Q: What does r²SCAN give for B2 PtZr?
A: The lowest plasma energy E<sub>p</sub> over electric-field directions is 6.92 eV, the integrated solar absorptance A<sub>sol</sub> of an optically flat surface is 33 %, the plasmonic FOM (−Re ε/Im ε) at 633 nm is 1.25, the R at 633 nm is 72 %, the daylight transmittance at a film thickness of 10 nm is 50 % and the polarised reflectance contrast ΔR at 633 nm is 0 points.

Task: estimate the r²SCAN result for AlMgLi<sub>2</sub> (F-43m, No. 216).
Answer: lowest plasma energy E<sub>p</sub> over electric-field directions 6.31 eV, integrated solar absorptance A<sub>sol</sub> of an optically flat surface 32 %, plasmonic FOM (−Re ε/Im ε) at 250 nm 2.59, R at 250 nm 76 %, daylight transmittance at a film thickness of 10 nm 13 % and polarised reflectance contrast ΔR at 250 nm 0 points

Task: estimate the r²SCAN result for BaSr3As2 (P-3m1).
Answer: lowest plasma energy E<sub>p</sub> over electric-field directions 0.92 eV, integrated solar absorptance A<sub>sol</sub> of an optically flat surface 74 % and daylight transmittance at a film thickness of 200 nm 1 %

Task: estimate the r²SCAN result for AuNa (Pm-3m, No. 221).
Answer: lowest plasma energy E<sub>p</sub> over electric-field directions 4.55 eV, integrated solar absorptance A<sub>sol</sub> of an optically flat surface 45 %, plasmonic FOM (−Re ε/Im ε) at 555 nm 0.00, R at 555 nm 56 %, daylight transmittance at a film thickness of 10 nm 15 % and polarised reflectance contrast ΔR at 555 nm 0 points

Task: estimate the GGA-PBEsol result for LiPtAl2 (Fm-3m) (wavelength: 800, thickness: 10).
Answer: lowest plasma energy E<sub>p</sub> over electric-field directions 7.01 eV, principal plasma energy ratio ħω_p,mid/ħω_p,max 1, optical transmission window width above the lowest-energy plasmon 0.00 eV, R at 800 nm 90 %, plasmonic FOM (−Re ε/Im ε) at 800 nm 4.89 and lightness index L* 53

Task: estimate the GGA-PBE result for AlTa<sub>8</sub> (I4/mmm, No. 139) (wavelength: 633, thickness: 10).
Answer: lowest plasma energy E<sub>p</sub> over electric-field directions 3.61 eV, lowest plasmon energy 20.72 eV, R at 633 nm 63 %, plasmonic FOM (−Re ε/Im ε) at 633 nm 0.38, lightness index L* 81 and CIE a* 1

Q: What does r²SCAN give for Li2Zr5Se8 (C2/m)?
A: The lowest plasma energy E<sub>p</sub> over electric-field directions is 2.73 eV, the integrated solar absorptance A<sub>sol</sub> of an optically flat surface is 54 %, the plasmonic FOM (−Re ε/Im ε) at 633 nm is 0.00, the R at 633 nm is 21 %, the daylight transmittance at a film thickness of 10 nm is 68 % and the polarised reflectance contrast ΔR at 633 nm is 7 points.

Q: What does GGA-PBE give for Ni<sub>2</sub>SrSi<sub>2</sub> (I4/mmm, No. 139) (wavelength: 800, thickness: 10)?
A: The lowest plasma energy E<sub>p</sub> over electric-field directions is 5.06 eV, the R at 800 nm is 63 %, the plasmonic FOM (−Re ε/Im ε) at 800 nm is 0.88, the lightness index L* is 69, the CIE a* is 4 and the CIELAB yellow-blue coordinate b* is -4.

Task: estimate the r²SCAN result for LiIrO3 (R3c).
Answer: lowest plasma energy E<sub>p</sub> over electric-field directions 2.92 eV, integrated solar absorptance A<sub>sol</sub> of an optically flat surface 48 %, daylight transmittance at a film thickness of 200 nm 12 %, R at 633 nm 25 %, plasmonic FOM (−Re ε/Im ε) at 633 nm 0.31 and polarised reflectance contrast ΔR at 633 nm 21 points

Q: What does r²SCAN+rVV10 give for Li3SbTe8 (I4/mmm)?
A: The lowest plasma energy E<sub>p</sub> over electric-field directions is 4.99 eV, the integrated solar absorptance A<sub>sol</sub> of an optically flat surface is 22 %, the plasmonic FOM (−Re ε/Im ε) at 633 nm is 1.76, the R at 633 nm is 80 %, the daylight transmittance at a film thickness of 10 nm is 41 % and the polarised reflectance contrast ΔR at 633 nm is 4 points.

Task: estimate the GGA-PBEsol result for Th<sub>3</sub>BaP<sub>4</sub> (Pm-3m, No. 221) (wavelength: 633, thickness: 10).
Answer: lowest plasma energy E<sub>p</sub> over electric-field directions 3.92 eV, R at 633 nm 31 %, plasmonic FOM (−Re ε/Im ε) at 633 nm 0.00, lightness index L* 64, CIE a* -1 and CIELAB yellow-blue coordinate b* -2

Q: What does r²SCAN+rVV10 give for Mo<sub>3</sub>KTe<sub>3</sub> (P6<sub>3</sub>/m, No. 176) (wavelength: 633, thickness: 10)?
A: The lowest plasma energy E<sub>p</sub> over electric-field directions is 0.14 eV, the optical transmission window width above the lowest-energy plasmon is 0.71 eV, the R at 633 nm is 38 %, the plasmonic FOM (−Re ε/Im ε) at 633 nm is 0.00, the lightness index L* is 69 and the CIE a* is 1.